DFT results

Q: What does r2SCAN meta-GGA give for Zr$_{4}$Hf$_{3}$ in #176?
A: The wavelength (dip in reflectance) is 700 nm and the reflectance (dip in reflectance) is 57 %.

Task: estimate the r2SCAN meta-GGA result for Au$_{3}$Cu$_{4}$Mg$_{2}$ in #12.
Answer: mean Bader basin volume (Mg) 5.3 Å³, mean Bader basin volume (Cu) 14.1 Å³ and mean Bader basin volume (Au) 21.9 Å³

Q: What does r2SCAN meta-GGA give for CuNiCoSi in #216?
A: The formation energy is -0.26 eV/atom.

Q: What does r2SCAN meta-GGA give for Pt$_{2}$GdCa in #123?
A: The mean Bader charge (Ca) is 1.38 e, the mean Bader charge (Gd) is 1.60 e and the mean Bader charge (Pt) is -1.49 e.

Task: estimate the r2SCAN meta-GGA result for Ga$_{8}$PtO$_{8}$ in #225.
Answer: shear modulus 73.8 GPa, Young's modulus 194 GPa, Poisson ratio 0.31, density 7.03 g/cm³, hydrostatic bulk modulus 171 GPa and universal anisotropy index 1.4

Q: What does r²SCAN+U give for CrSmO$_{4}$ in #98?
A: The electron mass (in the ab plane) is 7.9 m_e and the electron mass (along c) is 2.1 m_e.

Q: What does r²SCAN+rVV10 give for La$_{2}$AsS in #166?
A: The nearest neighbours (La–S) is 3.00 Å and the nearest neighbours (La–As) is 3.02 Å.

Task: estimate the HSE06 hybrid DFT result for TaCrLi$_{4}$O$_{6}$ in #5.
Answer: computed band gap 4.85 eV

Q: What does r2SCAN meta-GGA give for Pd$_{5}$CoP in #123?
A: The nearest neighbours (Pd–P) is 2.41 Å and the nearest neighbours (Co–Pd) is 2.75 Å.

Q: What does r2SCAN meta-GGA give for ordered Ba$_{0.5}$Sr$_{0.25}$Ca$_{0.25}$O in #10?
A: The distance to the next valence band is 0.01 eV.

Q: What does r2SCAN meta-GGA give for TlCa$_{7}$Li$_{2}$N$_{2}$ in #65?
A: The mean interband ε2 from 800 to 2500 nm is 14.

Task: estimate the r2SCAN meta-GGA result for Y2Ni16Ga in R3m.
Answer: nearest neighbours (Ni–Ga) 2.33 Å, nearest neighbours (Ni–Ni) 2.35 Å and nearest neighbours (Y–Ni) 2.89 Å

Task: estimate the r²SCAN+rVV10 result for Rb$_{4}$OBr$_{2}$ in #139.
Answer: gap slope with pressure -27.3 meV/GPa, computed gap slope with log volume 0.47 eV, computed least direct gap slope with log volume 0.47 eV and hydrostatic bulk modulus 17.2 GPa

Task: estimate the r²SCAN+rVV10 result for Sr4AsSe2Cl in I4/mmm.
Answer: electron density of states mass 0.78 m_e, effective density of conduction states at 300 K 1.7e+19 per cm³, distance to the next conduction band 0.00 eV, hole mass 0.63 m_e, hole density of states mass 1.0 m_e and effective density of valence states at 300 K 2.6e+19 per cm³

Task: estimate the r2SCAN meta-GGA result for RhAsO$_{4}$ in #109.
Answer: mean Bader charge (Rh) 1.52 e, mean Bader charge (As) 2.78 e and mean Bader charge (O) -1.08 e

Task: estimate the r2SCAN meta-GGA result for GaZn$_{3}$La$_{4}$ in #166.
Answer: elastic constant (C11) 91.5 GPa, elastic constant (C12) 32.5 GPa, elastic constant (C13) 26.3 GPa, elastic constant (C33) 96.1 GPa, elastic constant (C44) 22.5 GPa and elastic constant (C14) -8.7 GPa